Simulation summary

Crystal, Symmetry, Method, Result
monoclinic Hg₂Zn₄SeSTe₄, C2, DFT (PBEsol), calculated band gap 0.19 eV
tetragonal SnPbLa₂O₆, I4/m, MACE-MPA-0 (machine-learned potential), softest optical mode frequency at q = 0 (negative if unstable) -218.2 1/cm